Task: estimate the r2SCAN+rVV10 result for a neutral Al atom on Ga's site in H-covered GaN(0001) surface with (2×2) periodicity and N adatoms (1.05 nm² cell) (remark: this method missed its lab check).
Answer: segregation energy from the fifth atomic layer to the top atomic layer (a covered site) (negative if favourable) 0.42 eV, segregation energy from the fifth atomic layer to the top atomic layer (a site that bears an adatom) (negative if favourable) 0.20 eV and third-atomic-layer segregation energy referenced to the fifth atomic layer (negative if exothermic) -0.02 eV

Task: estimate the RPBE//r2SCAN+rVV10 result for a neutral Si atom on Ga's site in H-covered GaN(0001) (H on three top atoms in four, 1.05 nm² cell) (remark: r2SCAN+rVV10 missed its lab check; the polar slab has an unscreened field; the reference has a trapped carrier, so it depends on that one's depth).
Answer: segregation energy from the fifth atomic layer to the top atomic layer (a covered site) (negative if favourable) -0.43 eV, segregation energy from the fifth atomic layer to the top atomic layer (a threefold site) (negative if favourable) -0.05 eV and third-atomic-layer segregation energy referenced to the fifth atomic layer (negative if exothermic) -0.44 eV

Task: estimate the rev-vdW-DF2//r2SCAN+rVV10 result for a neutral Ca atom on Ga's site in H-covered GaN(0001) surface with (2×2) periodicity and N adatoms (1.05 nm² cell) (remark: r2SCAN+rVV10 missed its lab check; includes a rearrangement of the surface; other bonds change too; the polar slab has an unscreened field).
Answer: segregation energy from the fifth atomic layer to the top atomic layer (a covered site) (negative if favourable) -1.00 eV

Task: estimate the ωB97M-V//r2SCAN+rVV10 result for a neutral Y atom on Ga's site in H-covered GaN(0001) surface with (2×2) periodicity and N adatoms (1.05 nm² cell) (remark: r2SCAN+rVV10 missed its lab check).
Answer: segregation energy from the fifth atomic layer to the top atomic layer (a covered site) (negative if favourable) 0.32 eV, segregation energy from the fifth atomic layer to the top atomic layer (a site that bears an adatom) (negative if favourable) -1.79 eV and third-atomic-layer segregation energy referenced to the fifth atomic layer (negative if exothermic) -1.46 eV